First-principles data

amorphous-phase SiO<sub>2</sub>, one Cl2 molecule, at the saddle point of the hop through one cell's limiting aperture, a ring window of 9 Si and 9 O atoms, centered 2.13 Å from the closest atom of the undeformed glass, nearest contact Cl–O 2.70 Å / r2SCAN+rVV10 (remark: a learned potential made the glass) / QTAIM charge of the molecule 0.00 e / bond distance within the molecule 1.976 Å / maximum atomic displacement of the glass 0.69 Å / glass strain energy 0.99 eV